Calculated properties

Within r2SCAN ΔSCF, a C_O center in monoclinic hafnium oxide (P21/c) (charge +4, on the O site with 3 Hf at 2.04 to 2.14 Å, atom: Hf with 6 O at 2.07 to 2.22 Å and 1 C at 2.38 Å, 2.2 Å from the defect) (remark: such values missed their lab check, which had only other elements; the frozen core may make Hf's shifts 10 to 20% too large) is found to have a Hf 4f core-level binding energy shift from the defect-free crystal of 0.67 eV, a Hf 4f initial-state CLS vs. defect-free bulk of 0.71 eV and a final-state relaxation contribution to the Hf 4f BE shift from the perfect-lattice value of -0.04 eV.

A v_Hf center in HfSiO4 (hafnium silicate) (I41/amd) (charge 0, atom: Hf with 7 O at 1.97 to 2.23 Å, 3.7 Å from the defect) was studied in r2SCAN ΔSCF (remark: such values missed their lab check, which had only other elements; the frozen core may make Hf's shifts 10 to 20% too large), where its Hf 4f core-level binding energy shift from the defect-free crystal equals -0.31 eV, its Hf 4f initial-state CLS vs. defect-free bulk equals -0.39 eV and its final-state relaxation contribution to the Hf 4f BE shift from the perfect-lattice value equals 0.08 eV.

Within r2SCAN ΔSCF, a nearest-neighbor F_O–v_Zr pair in HfZrO4 (HZO) (Pc) (polar orthorhombic phase, Hf and Zr in alternate (001) planes, charge -3, on the O site with 2 Zr at 2.04 to 2.16 Å and 1 Hf at 2.13 Å, atom: Hf with 6 O at 2.02 to 2.26 Å and 1 F at 2.11 Å, 2.1 Å from the defect) (remark: such values missed their lab check, which had only other elements; the frozen core may make Hf's shifts 10 to 20% too large) is found to have a Hf 4f core-level binding energy shift from the defect-free crystal of -0.14 eV, a Hf 4f initial-state CLS vs. defect-free bulk of -0.18 eV and a final-state relaxation contribution to the Hf 4f BE shift from the perfect-lattice value of 0.04 eV.